Simulation summary

Formula  Space group  Theory  Remark  Result
fcc Pt(100)/orthorhombic PbBi2S4(001) contact  -  r2SCAN+rVV10 with HSE06 band edges  this method failed a lab check: a barrier's change between two metals on one substrate  barrier height Φ_Bn 0.0350 eV; barrier height Φ_Bp 1.25 eV
cubic GaSb(110)/monoclinic SrBi2O4(100) interface  -  r2SCAN+rVV10 with HSE06 band edges  -  valence band lineup (film measured from the substrate) 2.88 eV; conduction band lineup (film measured from the substrate) -0.0409 eV
orthorhombic CsCuO(100) grown on PbFCl-type BaHCl(001)  -  r2SCAN+rVV10  -  work of separation W_sep 0.355 J/m^2; shortest interatomic distance across the interface 2.86 Å; potential step due to the interface dipole -1.67 eV
AgY on amorphous HfO2  -  r2SCAN  a learned potential made the glass; this method failed a lab check: effective work function on HfO₂  gate electrode EWF 3.35 eV
Ag(001) bonded to BeAl2O4(100)  -  r2SCAN+rVV10  this method failed a lab check: a work of adhesion's change between two substrates  work of separation W_sep 1.22 J/m^2; adhesion energy W_ad (capped at twice the metal's surface energy) 1.22 J/m^2; contact angle θ 93.2 °
Fm-3m Au(111) on Pnma YCuS2(001)  -  r2SCAN+rVV10  -  shortest interatomic distance across the interface 2.55 Å; potential step due to the interface dipole 0.699 eV
cubic BaMoO3(111) grown on rhombohedral In6WO12(0001)  -  r2SCAN+rVV10  -  shortest interatomic distance across the interface 1.88 Å; potential step due to the interface dipole -0.319 eV
cubic GaP(100)/monoclinic La2Si2O7(011) interface, lattice match 2  -  r2SCAN+rVV10 with HSE06 band edges  -  valence band lineup (film measured from the substrate) 3.49 eV; conduction band lineup (film measured from the substrate) -1.25 eV
cubic NiAl(110) grown on fergusonite GdNbO4(010)  -  r2SCAN+rVV10  this method failed a lab check: work of separation  work of separation W_sep 0.706 J/m^2
I-42m Cu2ZnSiTe4(001) on R-3m CuGaO2(01-12)  -  r2SCAN+rVV10  -  work of separation W_sep 0.638 J/m^2; shortest interatomic distance across the interface 2.07 Å; potential step due to the interface dipole 0.197 eV
cubic PbS(110) grown on perovskite GdGaO3(100)  -  r2SCAN+rVV10  -  work of separation W_sep 0.749 J/m^2; shortest interatomic distance across the interface 2.42 Å; potential step due to the interface dipole -0.0544 eV
spinel Mg2GeO4(111) grown on rhombohedral CrCl3(0001)  -  r2SCAN+rVV10  -  work of separation W_sep 0.391 J/m^2; shortest interatomic distance across the interface 2.56 Å; potential step due to the interface dipole -0.166 eV
2D heterostructure Mo0.75W0.25Te2/WTeS  -  HSE06 with r2SCAN's spin-orbit shift  -  theoretical band gap of the bottom layer 1.65 eV; theoretical band gap of the top layer 1.33 eV
P63/mmc V2AlC(10-10) on C2/m AlWO4(20-1)  -  r2SCAN+rVV10  -  shortest interatomic distance across the interface 1.85 Å; potential step due to the interface dipole -1.18 eV
hexagonal MoS2(0001)/hexagonal ZnO(0001)B interface, lattice match 2  -  r2SCAN+rVV10 with HSE06 band edges  -  valence band lineup (film measured from the substrate) 0.144 eV; conduction band lineup (film measured from the substrate) -0.931 eV
C2/m NbAs2(20-1) on Fm-3m BaO(100)  -  r2SCAN+rVV10 with HSE06 band edges  this method failed a lab check: a barrier's change between two metals on one substrate  barrier height Φ_Bn 2.44 eV; barrier height Φ_Bp 0.791 eV
monoclinic Sr3WO6 (strontium tungsten oxide)  P2_1/c  HSE06  -  theoretical electronic band gap 4.55 eV
P63/mmc Ti2InN(0001) on Fddd TiSi2(001)  -  r2SCAN+rVV10  -  work of separation W_sep 4.40 J/m^2; shortest interatomic distance across the interface 2.45 Å; contact potential difference 1.19 eV
fcc Pt(100) grown on cubic Fe(100), lattice match 3  -  r2SCAN+rVV10  -  work of separation W_sep 6.27 J/m^2; shortest interatomic distance across the interface 2.57 Å; contact potential difference 1.95 eV
trigonal La2O3(0001)/orthorhombic BaTiO3(100) interface  -  r2SCAN+rVV10 with HSE06 band edges  -  valence band lineup (film measured from the substrate) -0.248 eV; conduction band lineup (film measured from the substrate) 1.51 eV
P63/mmc Ti2GaC(10-10) on F-43m BN(110)  -  r2SCAN+rVV10 with HSE06 band edges  this method failed a lab check: a barrier's change between two metals on one substrate  barrier height Φ_Bn 2.41 eV; barrier height Φ_Bp 3.39 eV
trigonal Sc2Ti4O9 (scandium titanium oxide)  P-3c1  r2SCAN  the magnetic order is undecided  magnetic moment per atom 0.14 μB per atom
a-Al2O3–BaRu interface  -  r2SCAN  a learned potential made the glass; this method failed a lab check: effective work function on HfO₂  gate electrode EWF 3.31 eV
hexagonal Re(10-11)/rock-salt MgO(100) contact  -  r2SCAN+rVV10 with HSE06 band edges  this method failed a lab check: a barrier's change between two metals on one substrate  barrier height Φ_Bn 2.72 eV; barrier height Φ_Bp 3.98 eV
rhombohedral GeTe(11-20)/TiO2(110) (P4_2/mnm) interface  -  r2SCAN+rVV10 with HSE06 band edges  -  valence band lineup (film measured from the substrate) 3.09 eV; conduction band lineup (film measured from the substrate) 0.425 eV
orthorhombic SrNbO3(101)/tetragonal ZrO2(001) contact  -  r2SCAN+rVV10 with HSE06 band edges  this method failed a lab check: a barrier's change between two metals on one substrate  barrier height Φ_Bn 0.773 eV; barrier height Φ_Bp 4.92 eV
trigonal CaMg2As2(0001)/hexagonal WSe2(0001) interface  -  r2SCAN+rVV10 with HSE06 band edges  -  valence band lineup (film measured from the substrate) 0.991 eV; conduction band lineup (film measured from the substrate) 1.42 eV
rhombohedral Mg3Ga2Se6 (magnesium gallium selenide)  R3  HSE06  -  theoretical E_g (direct) 2.36 eV; theoretical band gap including spin-orbit coupling 2.30 eV
Fd-3m ZnAl2O4(110) on Pm-3m SrTiO3(110)  -  r2SCAN+rVV10 with HSE06 band edges  -  valence band lineup (film measured from the substrate) 0.00218 eV; conduction band lineup (film measured from the substrate) 2.71 eV
Ag2GeO3  P212121  HSE06  -  theoretical E_g (direct) 1.31 eV
2D heterostructure GeS/MgPSe3  -  r2SCAN+rVV10 with HSE06 band edges  this method failed a lab check: barrier for holes  valence band lineup (bottom layer measured from the top layer) -1.12 eV
interface of In0.1875Al0.8125As0.6875P0.3125 with AlAs, (001) orientation, at the in-plane lattice constant of GaAs0.625P0.375  -  HSE06 with spin–orbit coupling  -  conduction band lineup (second layer measured from the first layer) -0.0161 eV; valence band lineup (first layer measured from the second layer) 0.0109 eV; theoretical band gap of the first layer 1.85 eV; theoretical band gap of the second layer 1.84 eV